Calculated properties

ordered Ta0.75Nb0.25C (Pmmm), +1.5% uniaxial strain along [001] | DFT-LDA | calculated band gap Eg 0.00 eV
AgGaSeTe (P4mm), on the lattice of InGaSeTe | GGA-PBEsol | average electron speed at the Fermi level 5.728 10⁵ m/s